Simulation summary

| Crystal | Symmetry | System | Functional | Result |
|---|---|---|---|---|
| CdZn3S3Te | Cm | +1.5% uniaxial strain along [100] | HSE06 | unit-cell parameter a 15.28 Å; cell length b 3.997 Å; c 6.999 Å; theoretical density 4.694 g/cm³; mean nearest-neighbor separation 2.438 Å; minimum first-shell distance around Te 2.576 Å |
| Bi1 In1 O2 Sc1 | I4mm | (001) in-plane biaxial strain of +1.2% | r²SCAN | unit-cell parameter a 3.777 Å; c 13.04 Å; theoretical density 7.158 g/cm³; mean nearest-neighbor separation 2.355 Å; minimum first-shell distance around Bi 3.361 Å; distance from bismuth to the furthest atom in its first coordination sphere 3.790 Å |